Ti2HfCN2 [P3m1, no. 156]
functional: vdW-DF2
mean density of states in a window of roughly ±0.4 eV centred on EF: 0.375 states/eV per atom

MgCd [P3m1], In substituting for Cd (site 2 of 3), under +1.5% of biaxial strain in the (0001) plane, 16.7% In
functional: GGA-PBEsol
mean density of states in a window of roughly ±0.4 eV centred on EF: 0.392 states/eV per atom

La5Sb3 [P6_3/mcm, no. 193]
functional: LAK
remark: doubtful
mean density of states in a window of roughly ±0.4 eV centred on EF: 0.874 states/eV per atom

HfNbC2 [Pmmm, no. 47], +0.8% biaxial strain in the (100) plane ({110} of the parent cubic lattice)
functional: r²SCAN
mean density of states in a window of roughly ±0.4 eV centred on EF: 0.263 states/eV per atom

TaNbW2C4 [P3m1, no. 156], v_C^{0} (next to 3 Nb and 3 W), 32-atom supercell
functional: AM05
mean density of states in a window of roughly ±0.4 eV centred on EF: 0.347 states/eV per atom

LuRuB4 [Pbam, no. 55]
functional: r²SCAN+D3(BJ)-ATM
mean density of states in a window of roughly ±0.4 eV centred on EF: 0.180 states/eV per atom

Si2CGe [R3m, no. 160]
functional: r²SCAN
mean density of states in a window of roughly ±0.4 eV centred on EF: 0.163 states/eV per atom

SnPt3S2Se6 [P3m1], neutral Pt vacancy (site 1 of 3), 36-atom cell
functional: r²SCAN+D3(BJ)
remark: doubtful
mean density of states in a window of roughly ±0.4 eV centred on EF: 0.301 states/eV per atom

W2MoN3 [P-6m2, no. 187]
functional: r²SCAN
mean density of states in a window of roughly ±0.4 eV centred on EF: 0.515 states/eV per atom

MgCuAl2 [Cmcm], neutral Cu vacancy, 32-atom cell
functional: DFT-LDA
mean density of states in a window of roughly ±0.4 eV centred on EF: 0.282 states/eV per atom

Y2PCl3 [P4/mmm]
functional: r²SCAN
remark: doubtful
mean density of states in a window of roughly ±0.4 eV centred on EF: 0.189 states/eV per atom

Ta2NbN3 [P3, no. 143], W_Nb (3-fold site), 1/6 substitution
functional: revPBE
mean density of states in a window of roughly ±0.4 eV centred on EF: 0.153 states/eV per atom

RhPtCo3Al10 [Pm, no. 6], v_Co^{0} (next to 8 Al, 1 Co and 1 Rh), 30-atom supercell
functional: GGA-PBE
mean density of states in a window of roughly ±0.4 eV centred on EF: 0.427 states/eV per atom

Pt3Ag2 [C2/m, no. 12]
functional: DFT-LDA
mean density of states in a window of roughly ±0.4 eV centred on EF: 0.905 states/eV per atom

L12 PdPt3, Cd_Pd, 25% Cd substitution
functional: GGA-PBE
remark: doubtful
mean density of states in a window of roughly ±0.4 eV centred on EF: 1.358 states/eV per atom

Ge5C [I-4m2, no. 119], Al_C, 1/5 substitution
functional: GGA-PBEsol
mean density of states in a window of roughly ±0.4 eV centred on EF: 0.153 states/eV per atom

CoNi4Al2Si3 [Amm2]
functional: r²SCAN
mean density of states in a window of roughly ±0.4 eV centred on EF: 0.367 states/eV per atom

B2 ScRu
functional: GGA-PBEsol
mean density of states in a window of roughly ±0.4 eV centred on EF: 0.841 states/eV per atom
Voigt–Reuss–Hill shear modulus: 57.66 GPa
aggregate Young's modulus Y (VRH): 154.0 GPa
second-order elastic constant C11: 261.5 GPa
second-order elastic constant C12: 103.7 GPa
second-order elastic constant C44: 46.64 GPa
observed: Young's modulus 155 GPa (B2)

NbWS4 [P-6m2], Bi substituting for Nb, 1 in 4
functional: rVV10
mean density of states in a window of roughly ±0.4 eV centred on EF: 0.235 states/eV per atom

LiMnAs [P4/nmm, no. 129], v_Mn^{0}, 24-atom supercell
functional: GGA-PBEsol
mean density of states in a window of roughly ±0.4 eV centred on EF: 0.292 states/eV per atom
spin polarization near the Fermi level: 31.29 %
total spin moment ms of the cell: 3.085 μ_B
largest on-site spin moment: 3.349 μ_B

Al13Os4 [P-1, no. 2], v_Al^{0} (site 2 of 7), 34-atom supercell
functional: AM05
mean density of states in a window of roughly ±0.4 eV centred on EF: 0.294 states/eV per atom

CoCu2 [Fm-3m, no. 225]
functional: GGA-PBE
mean density of states in a window of roughly ±0.4 eV centred on EF: 1.275 states/eV per atom
spin polarization near the Fermi level: -69.79 %
largest on-site spin moment: 1.591 μ_B

InBP2 [R3m, no. 160], v_B^{0}, 28-atom supercell
functional: DFT-LDA
remark: doubtful: the average over energy may be far from the value at the Fermi level itself, and can even change the other way
mean density of states in a window of roughly ±0.4 eV centred on EF: 0.128 states/eV per atom

Sr2Y2CP2 [P-6m2, no. 187]
functional: GGA-PBEsol
mean density of states in a window of roughly ±0.4 eV centred on EF: 0.277 states/eV per atom